DFT results

When AlFeTa4 in P4/mcc, no. 124 is calculated with DFT (r2SCAN), the states at the Fermi level is 0.67 per eV per atom.

When PtCd4 in Im-3m is calculated with DFT (r2SCAN), the states at the Fermi level is 0.23 per eV per atom.